Within TASK, an O vacancy near the interface of Al2O3 on cation-terminated In0.5Ga0.5As(001) (0.0 Å into the amorphous Al2O3 from interface 2, the lower cation-terminated (001) face of In0.5Ga0.5As against Al2O3, at a site bonded to 1 Al + 1 Ga + 1 In) (remark: one site in one model; shallow levels aren't counted; a lower structure may be missing) is found to have a charge state with the lowest formation energy at every Fermi level in the In0.5Ga0.5As gap of 2 e.